Calculated properties

[ωB97X-D3(BJ)] gaseous ScPhCl2, name: dichloro(phenyl)scandium: Hirshfeld charge on the Sc atom = 0.62 e, Hirshfeld charge on the phenyl ligand = -0.08 e, Hirshfeld charge on each Cl atom = -0.27 e
[ωB97X-D3(BJ)] gaseous Sc(NH2)(OiPr)2, name: amidodiisopropoxoscandium: Hirshfeld charge on the Sc atom = 0.76 e, Hirshfeld charge on the amido ligand = -0.25 e, Hirshfeld charge on each isopropoxo ligand = -0.25 e
[ωB97X-D3(BJ)] gaseous Sc(OAc)3, name: tris(acetato)scandium: Hirshfeld charge on the Sc atom = 0.65 e, Hirshfeld charge on each acetato ligand = -0.22 e